tetragonal TlInSe2 [I4/mcm, No. 140] | DD-r2SCANH with spin-orbit coupling | computed band gap 1.21 eV; vs experimental value: band gap = 1.22 eV (single crystal, 300 K, indirect)
Ba2PbInTi2Nb2O12 [P-4m2, No. 115] | r2SCAN, with independent particles | film's extinction coefficient k at 248 nm 1.67 | film's refractive index n at 248 nm 2.72
Cs3KHf2O6 [Pmc2_1, No. 26] | HSE | lattice thermal conductivity along a at 300 K by the Boltzmann equation in HSE06 1.47 W/(m K) | lattice thermal conductivity along b at 300 K by the Boltzmann equation in HSE06 0.42 W/(m K) | lattice thermal conductivity along c at 300 K by the Boltzmann equation in HSE06 0.58 W/(m K) | free path beyond which half of the heat is carried at 300 K by the Boltzmann equation in HSE06 1.8 nm | mean lattice thermal conductivity with one isotope of each element at 300 K by the Boltzmann equation in HSE06 0.83 W/(m K) | share of the heat-carrying phonons' scattering that is by four-phonon collisions at 300 K by the Boltzmann equation in HSE06 19.0 %
BeTiCl4 [Cmcm, No. 63] | r2SCAN+U+rVV10 | net moment 0.00 μB/atom
CaFeScO4 [P21/m] | r2SCAN+U | net moment 0.00 μB/atom
LiIn2Al3S8 [R3m] | r2SCAN+rVV10 | shear modulus 34 GPa | Young's modulus 88 GPa
Be2SeS [I-42d, No. 122], carriers: holes, per-atom: 0.1 | r²SCAN | superconducting temperature with 0.1 holes per atom in r2SCAN 7.4 K | superconducting temperature by anisotropic theory with 0.1 holes per atom in r2SCAN 7.3 K | electron-phonon coupling λ with 0.1 holes per atom in r2SCAN 0.63 | logarithmic mean energy of the phonons that couple with 0.1 holes per atom in r2SCAN 27.5 meV
Mg49Ge17Bi6Sb4 [F-43m, No. 216] | r²SCAN | bulk modulus 48 GPa